crystal & symmetry & case & functional & remark & result & expt. \\
\hline
ScVAlAs & Pmn2₁ & - & DFT-PBEsol & - & unit cell dimension a 3.734 Å; b-axis length 6.719 Å; lattice constant c 5.187 Å; mass per unit volume 5.048 g/cm³; mean nearest-neighbor separation 2.563 Å; mean separation ⟨d⟩ between aluminum and its 10 closest neighbors 2.721 Å & - \\
NbS₂ (niobium disulphide) & - & isolated sheet & PBE+D3(BJ) & - & density of states within about 0.2 eV of the Fermi energy 0.860 states/eV per atom & - \\
PdBrCl & R3̄m & SL with (m, n) = (4, 4) & rev-vdW-DF2 & - & formation energy per atom -0.4 eV atom⁻¹ & - \\
Sb₂Se₂Te & - & isolated sheet, bilayer, one layer rotated by 180°, Se directly above Sb & PBE+D3(BJ) & doubtful & ionization energy 4.6 eV & - \\
wurtzite zinc(II) selenide & P6₃mc & - & DFT (r2SCAN) & - & hole effective mass (harmonic mean over directions) 0.335 m₀ & ZnSe (F-43m): hole mass 0.6 m_e (density-of-states) \\
AgAu & P3m1 & SL with (m, n) = (2, 2) & DFT-PBE & - & atomic volume 18 Å^3/atom & - \\
ScAlIn2N4 & P2/m & 1 + 1 superlattice & DFT-PBE & - & mass per unit volume 6.434 g/cm³; mean nearest-neighbor separation 2.205 Å; unit cell dimension a 5.525 Å; b-axis length 3.202 Å; lattice constant c 5.532 Å; β (conventional cell) 109.4 ° & - \\
NiIr & P4/mmm & SL with (m, n) = (1, 1) & PET-OMat-S (machine-learned potential) & - & atomic volume 13 Å^3/atom & - \\
Ga₂SbAs & Pmm2 & SL with (m, n) = (3, 3) & PET-OMAD-S (machine-learned potential) & - & atomic volume 25 Å^3/atom & - \\
Pt₂NiPdGe₄ & P2₁ & SL with (m, n) = (2, 2) & SevenNet-l3i5 (machine-learned potential) & - & formation energy per atom -0.4 eV atom⁻¹ & - \\
Sb₂SeTe₂ & - & isolated sheet, bilayer, one layer rotated by 180°, Te directly above Sb & PBE+D3 & - & calculated minimum direct energy gap 0.429 eV & - \\
Bi₂SeTe₂ & - & isolated sheet, parallel-stacked bilayer, Te on top of Te & r²SCAN+D3(BJ) & - & bilayer E_bind per unit area 0.316 J m-2 & - \\
antifluorite sodium selenide & - & - & DFT-PBEsol & - & formation energy per atom -1.0 eV atom⁻¹ & formation enthalpy -343.2 kJ/mol \\
MoNi3 & Pmmn & - & DFT-PBE & doubtful: it includes the strain energy of another functional's geometry & formation energy per atom -0.1 eV atom⁻¹ & - \\
Ag₄TiS₄ & I4̄2m & - & DFT (r2SCAN) & - & calculated band gap E_g 1.5 eV & - \\
ScBiSe₂Te & - & isolated sheet & MS2 & doubtful & ionization energy 4.8 eV & - \\